Computed values

When a sheet of GaS is calculated with DFT (PBEsol), the ionization energy is 6.26 eV.
When a sheet of WMoS2Te2 is calculated with MS2 (remark: doubtful), the ionization energy is 5.22 eV.
When a freestanding sheet of Se2SnZn is calculated with DFT-LDA (remark: doubtful), the ionization energy is 5.43 eV.
We ran HSE06 hybrid DFT on a sheet of BiSbTe3 and found that its ionization energy is 5.55 eV.
When a sheet of Sb2S3 (-1.6% uniaxial strain along a shortest lattice vector) is calculated with HSE06@PBE, the ionization energy is 6.13 eV.
We ran DFT (PBE) on a freestanding sheet of SSe3W2 (+1% biaxial strain in its plane) and found that its ionization energy is 5.26 eV.
We ran PBE+D4 on a freestanding sheet of Bi2InSbTe6 (remark: doubtful) and found that its ionization energy is 5.10 eV.
When a sheet of PbSnNF (-2.4% biaxial strain in its plane) is calculated with DFT (PBE) (remark: doubtful), the ionization energy is 5.20 eV.